DFT results

When the reaction O-AlH2(NEtMe2)* + H2O → O-AlH(OH)(NEtMe2)* + H2 (co-reactant's ligand exchange; following O-H* + AlH3(NEtMe2) → O-AlH2(NEtMe2)* + H2; the grafted Al is bonded to one O of the surface) on OH-terminated α-cristobalite SiO₂(101) with 4.9 OH nm⁻² as single silanols (simulation cell of area 1.63 nm²) is calculated with transition-state theory on RPBE//r²SCAN+rVV10 (remark: r2SCAN+rVV10 missed its lab check on barriers), the common logarithm of the rate coefficient in s⁻¹ for reaction from the adsorbed state at T = 300 °C is 5.6 and the common logarithm of the rate coefficient in s⁻¹ for reaction from the adsorbed state at T = 400 °C is 6.5.
When the reaction Ge-H* + GaMe3 → Ge-GaMe2* + CH4 (ligand exchange on a hydrogen-ended surface) on Ge(100)-(2×1):H, one H per surface dimer atom (surface supercell of 1.28 nm²) is calculated with transition-state theory on HSE06-D3(BJ)//r²SCAN+rVV10 (remark: not checked against measurements), the log10 of the rate coefficient in s⁻¹ for crossing the barrier out of the adsorbed state at 300 °C is 4.5 and the log10 of the rate coefficient in s⁻¹ for crossing the barrier out of the adsorbed state at 400 °C is 5.7.